At the DFT (PBE) level, TaBiAs2O10 in Pm shows an As-site bond length averaged over the 2 nearest neighbours of 1.779 Å. According to PBE+D3(BJ), AsCl8Ta in P2 has an As-site bond length averaged over the 2 nearest neighbours of 2.198 Å. According to DFT (PBE), As4CSr2Zr in C2/m has an As-site bond length averaged over the 2 nearest neighbours of 2.657 Å.